{"formula": "rhombohedral KNaF2 (potassium sodium fluoride)", "sg": "R-3m", "case": "shear strain of +6.75% between the [11-20] and [0001] directions", "xc": "DFT (PBE)", "computed min. direct gap [eV]": 5.929}